At the rMS-RPBEl level, the B2 CdLu(110) surface (15.3 Å thin film) shows a N(E) within ~0.2 eV of E_F of 0.913 states/eV per atom.
According to HSE06, neutral antisite tantalum on the niobium sublattice (Ta(Nb)) (site 3 of 3) in Nb3TaHf4N8 [No. 6] (relative to the pure elements, supercell of 32 atoms) (remark: doubtful: it includes the strain energy of another functional's geometry) has a formation energy E_f of 0.12 eV.
At the r²SCAN level, sodium on the strontium site (Na(Sr)) in AuSrSbSe3 [No. 11] (1 out of 4) shows a substitution energy of 2.45 eV.
According to r²SCAN, a neutral vacancy on the gold sublattice (V(Au)) (next to 3 Au, 3 Ge and 8 Sc) in Au3Sc4Ge [No. 166] (32 atoms per supercell) (remark: doubtful: the average over energy may be far from the value at the Fermi level itself, and can even change the other way) has a N(E) within ~0.4 eV of E_F of 0.685 states/eV per atom.
At the r²SCAN level, zirconium on the yttrium site (Zr(Y)) in CuYS2 [No. 14] (1 out of 8) shows an a-axis length of 6.352 Å, a b-axis lattice constant of 6.964 Å, a unit-cell parameter c of 6.701 Å, an average distance from the dopant site to its 11 nearest neighbors of 2.933 Å and a ΔV_atom/V_atom of -1.094 %.
At the HSE06 level, gold on the silver site (Au(Ag)) in L21 InAg2Sc (1 out of 16) shows a N(E) within ~0.4 eV of E_F of 0.313 states/eV per atom.
At the r²SCAN level, antimony on the tin site (Sb(Sn)) in Sn2GaPtBa [No. 107] (dopant: Sb, 25%) shows an a-axis length of 4.800 Å, a unit-cell parameter c of 10.96 Å, an average distance from the dopant site to its 4 nearest neighbors of 2.852 Å and a ΔV_atom/V_atom of 0.064 %.
According to HSE06, AlGa3P2Sb2 [No. 156] has a calculated bandgap energy of 0.00 eV.
At the r2SCAN+rVV10 level, the Al3PdSr(100) surface [No. 107] (6.5 Å thin film) shows a γ_surf of 1.19 J/m2.
At the vdW-DF2 level, the (11-20) surface of CdZn2S3 [R3m] (3.9 Å film) shows a CBM depth below vacuum of 4.06 eV.
At the r²SCAN level, a neutral vacancy on the gallium sublattice (V(Ga)) (site 1 of 3) in Ga3ZnY2 [No. 156] (24 atoms per supercell) shows a mean radial shift ⟨Δr⟩ of the defect's first neighbours (negative if inward) of -0.151 Å and a greatest distance moved by any host atom of 0.157 Å.
At the PET-OMat-S (machine-learned potential) level, arsenic on the phosphorus site (As(P)) (site 5 of 7) in Al5Ga2P7 [No. 160] (1 out of 21) shows a substitution energy of 0.33 eV.
According to HSE06, Co substituting for Fe in Nb2Fe [I4/mcm] (1 in 8) has a N(E) within ~0.4 eV of E_F of 0.711 states/eV per atom.
At the PBEsol level, copper on the rhodium site (Cu(Rh)) in PtRh2Mg [No. 123] (1 out of 16) shows a substitution energy of 0.18 eV.
According to vdW-DF2, Cs2PuO2Cl4 (dicesium plutonyl tetrachloride) [No. 12] has a maximum local spin moment of 2.175 Bohr magnetons.
At the r²SCAN level, Ag substituting for W in WP2 [C2/m] (10% Ag) shows an a-axis length of 8.544 Å, a b-axis lattice constant of 3.254 Å, a unit-cell parameter c of 7.435 Å, an average distance from the dopant site to its 11 nearest neighbors of 2.826 Å and a ΔV_atom/V_atom of 2.429 %.